Simulation summary

With r2SCAN, we obtain for CrB [Cmcm, no. 63] (+2.4% shear strain between [100] and [010]) a mean distance to the nearest neighbour of 1.954 Å, a shortest distance from Cr to its first shell of neighbours of 2.139 Å and a longest distance from Cr to its first shell of neighbours of 2.258 Å.